Simulation summary

When the rhodium interstitial (Rh(i)) in gallium nitride (GaN) (charge 0, spin 1/2, about C1 symmetry, nucleus: Ga with 4 N at 1.85 to 1.95 Å, 3.52 Å from the atom with the most spin) is calculated with HSE (remark: the isotropic part lacks core polarization), the isotropic hf interaction constant a of ⁶⁹Ga is 52.7 MHz and the axial hyperfine coupling constant b of ⁶⁹Ga (with A∥ = a + 2b) is 6.30 MHz.

We ran PBEsol on HSE06 geometries on the carbon–chlorine complex (C(O)–Cl(O)) in beta-Ga2O3 (space group C2/m) (charge 0, spin 1/2, on the O site with 3 Ga at a mean 1.91 Å and the O site with 4 Ga at a mean 2.01 Å, about Cs symmetry, nucleus: Ga with 3 O at 1.84 to 1.88 Å and 1 C at 1.91 Å, 1.91 Å from the atom with the most spin) (remark: this charge is never the stable one; the isotropic part lacks core polarization) and found that its isotropic hf interaction constant a of ⁶⁹Ga is -118 MHz and its axial hyperfine coupling constant b of ⁶⁹Ga (with A∥ = a + 2b) is 5.99 MHz.